formula & symmetry & system & functional & result \\
\hline
ordered GaP$_{0.5}$As$_{0.5}$ & R3m, #160 & at the lattice parameters of In$_{2}$PAs & DFT (PBEsol) & lowest zone-center optical phonon frequency (negative if imaginary) 74.40 cm^-1 \\
YInB$_{2}$N$_{4}$ & P2/m, #10 & - & WC & calculated E$_{gap}$ 2.02 eV \\